Within WC, Al3O (aluminum oxide) [P6322] is found to have an electronic density of states near the Fermi level (within about 0.2 eV) of 0.292 states/eV per atom.
Within MN15-L, Sc2InTe [R-3m] is found to have an electronic density of states near the Fermi level (within about 0.2 eV) of 0.442 states/eV per atom and an average electron speed at the Fermi level of 4.727 10⁵ m/s.
Within PBEsol, VTl2F4 [I4/mmm] (-2% biaxial strain in the (110) plane) is found to have an electronic density of states near the Fermi level (within about 0.2 eV) of 0.461 states/eV per atom, a spin polarisation of the electronic states near the Fermi level of 74.63 %, a largest local spin magnetic moment μ_spin of 1.945 Bohr magnetons, a strain energy Es of 2.682 meV/atom and an average in-plane normal stress (+ tensile, − compressive) of -1.265 GPa.
ZnSe (zinc selenide) [I4/mmm] was studied in r2SCAN+rVV10, where its electronic density of states near the Fermi level (within about 0.2 eV) equals 0.094 states/eV per atom.
La5InSe4 (lanthanum indium selenide) [I4/m] (+2% uniaxial strain along [110]) was studied in PBEsol, where its electronic density of states near the Fermi level (within about 0.2 eV) equals 0.492 states/eV per atom, its strain energy Es equals 2.736 meV/atom and its σ (uniaxial, tension positive) equals 1.551 GPa.
Within LDA, Fe2CoAlC (iron cobalt aluminum carbide) [P4/mmm] (at 3 GPa) is found to have an electronic density of states near the Fermi level (within about 0.2 eV) of 0.941 states/eV per atom, a spin polarisation of the electronic states near the Fermi level of -8.72 % and a largest local spin magnetic moment μ_spin of 0.185 Bohr magnetons.
AuSi4Sb2 [C2/m] (-2% biaxial strain in the (001) plane) was studied in r²SCAN, where its electronic density of states near the Fermi level (within about 0.2 eV) equals 0.257 states/eV per atom, its strain energy Es equals 9.326 meV/atom and its average in-plane normal stress (+ tensile, − compressive) equals -3.554 GPa.
Within MGGAC, HfZr2O (hafnium zirconium oxide) [C2] is found to have an electronic density of states near the Fermi level (within about 0.2 eV) of 0.544 states/eV per atom.